compound & space group & method & remark & extinction coefficient at 589 nm \\
\hline
WGe2 & Fddd & PBEsol & doubtful & 3.465 \\